compound & space group & functional & result \\
\hline
AuPbSn & P6$_{3}$mc & r²SCAN+rVV10 & ΔE vs. competing phases 39 meV atom⁻¹; Fermi-level density of states 0.45 per eV per atom \\
CaY$_{2}$Pd & Pnma & r²SCAN & total magnetic moment per atom 0.12 μ_B/atom \\